Calculated properties

O vacancy with added N near the interface of orthorhombic HfO2(100) on amorphous SiO2, 0.7 Å from interface 1, on the orthorhombic HfO2 side by TASK (remark: one site in one model; a metastable level in HSE06; the defect moves or rebonds away from this site; a nearby site is lower; a lower state of another sort isn't counted; includes a wider rearrangement of the stack; its depth differs with its charge; the same calculation in HSE06 missed its lab check) → trap energy above the o-HfO2 valence band maximum, +5/+4 transition 2.15 eV
an O vacancy near the interface of orthorhombic HfO2(100) on amorphous Al2O3, 0.1 Å into the amorphous Al2O3 from interface 2, at a site bonded to 2 Al + 2 Hf by HSE06 hybrid DFT (remark: one site in one model; the glass itself may hold the carrier; this method missed its lab check) → trap energy above the o-HfO2 valence band maximum, 0/-1 transition 5.37 eV, (0/-1) CTL below the CBM of orthorhombic HfO2 0.66 eV, 0/-1 trap level above the valence band edge of amorphous Al2O3 4.87 eV, E_CBM(a-Al2O3) − ε(0/-1) 0.56 eV, trap energy above the o-HfO2 valence band maximum, -1/-2 transition 5.47 eV, (-1/-2) CTL below the CBM of orthorhombic HfO2 0.56 eV